First-principles data

transition-state theory on r2SCAN+rVV10 (no better than guessing on published processes) run on bare Si(100), with buckled dimers (p(2×2)) versus amorphous Si2N2O with 1.7 NH2, 3.4 OH and 3.4 NH per nm², initial uptake of SiCl4 with no inhibitor, precursor at 10 Pa (remark: this method missed its lab check on sticking probabilities; first steps on ideal surfaces, not a film's selectivity; one patch of a glass that a learned potential made; the slab has a lower form; this approach missed its lab check on selectivity; uptake on bare Si may be too low) finished: Δlog₁₀(uptake rate) at 400 °C (bare Si minus Si2N2O) = 1.9, Δlog₁₀(uptake rate) at 500 °C (bare Si minus Si2N2O) = 1.8, Δlog₁₀(uptake rate) at 600 °C (bare Si minus Si2N2O) = 1.8